Within r2SCAN, the (001) Cs4PrDy2BiS8 surface (space group C2/m, No. 12) is found to have a surface energy σ of 0.42 J/m².
the (310) Sr4Ga10Ge13 surface (space group I-43m, No. 217) was studied in r2SCAN, where its surface energy σ equals 0.82 J/m².
The (100) surface of CaMg8Ag4 (space group I4/mmm) was studied in r2SCAN, where its surface energy σ equals 0.84 J/m².
Within r2SCAN, the (010) LiGaAl3P3S2 surface (space group Cmc21, No. 36) is found to have a surface energy σ of 0.25 J/m².
the (211) YHf3C4 surface (space group Pm-3m, No. 221) was studied in r2SCAN, where its surface energy σ equals 2.09 J/m².
the (100) nickel germanate surface (space group Fd-3m, No. 227) was studied in r²SCAN+U, where its surface energy σ equals 1.66 J/m².
Within r2SCAN, the (001) TiPdPb surface (space group Fmm2, No. 42) (remark: may be polar) is found to have a surface energy σ of 1.29 J/m².
the (0001) Ba2PdCu surface (space group P63/mmc, No. 194) was studied in r²SCAN+rVV10, where its surface energy σ equals 0.28 J/m².